Computed values

hexagonal Mg₃Y₃PtSi₂ (P6̄2m) by HSE06 → mean density of states in a window of roughly ±0.4 eV centred on E_F 0.278 states/eV per atom